Computed values

Formula & Space group & Functional & net magnetic moment μ [μB per atom] \\
\hline
Fe$_9$Ga & P4/m & DFT (r2SCAN) & 2.32 \\
ordered GaSe$_{0.5}$S$_{0.5}$ & P$\bar{3}$m1 & r²SCAN+rVV10 & 0.00 \\
SnSiO$_3$ & P2$_1$/c & hybrid DFT (HSE06) & 0.00 \\
ordered Ga$_{0.5}$Al$_{0.5}$IrTe$_4$ & P2/m & r²SCAN+rVV10 & 0.00 \\
In$_{32}$GaBi$_{31}$O & Pm & r²SCAN+rVV10 & 0.00 \\
Y$_4$PtTe$_5$ & C2/m & r²SCAN+rVV10 & 0.00 \\
ordered In$_{0.4}$Al$_{0.6}$As & Pmn2$_1$ & r²SCAN+rVV10 & 0.00 \\
thallium(III) arsenate & I4$_1$/amd & r²SCAN+rVV10 & 0.00 \\
Ca$_3$Mg$_2$RuO$_3$ & P4/mmm & r²SCAN+rVV10 & 0.00 \\
Zr9Al8C6 & P-3 & DFT (r2SCAN) & 0.00 \\
BiSbSeS$_2$ & Pnma & HSE06+D3 & 0.00 \\
MnNi & P4/nmm & DFT (r2SCAN) & 0.00 \\